Computed values

BeMnHfO4 (Pnma) | r2SCAN+U | crystal density 6.51 g/cm^3 | signed distance to the hull of all other phases (positive above) 105 meV per atom
HfMoGa6 (Cmmm), (110) surface | RPBE | RPBE-calculated adsorption energy E_ads for CO -1.77 eV